| crystal | space group | functional | result |
|---|---|---|---|
| CuInSb | P4/nmm | DFT-PBEsol | calculated band-gap energy 0.00 eV |
| ZrAl2 | P6/mmm | DFT-HSE06 | softest optical mode frequency at q = 0 (negative if unstable) 149.9 cm⁻¹ |
| SrPb4S5 | Immm | r2SCAN+rVV10+SOC | average volume per atom 26.4 Å^3/atom |
| La2Rh3Au | R-3m | revTPSS | average volume per atom 19.0 Å^3/atom |